compound	space group	functional	elastic constant C33 [GPa]	elastic constant C44 [GPa]	Poisson's ratio (Hill average)	longitudinal speed of sound in a polycrystal [km/s]	transverse speed of sound in a polycrystal [km/s]	elastic Debye temperature [K]
Al$_3$Ni$_2$Ru$_3$Ti$_2$	P4mm	DFT (PBEsol)	373.2	97.96	0.275	6.752	3.764	529.0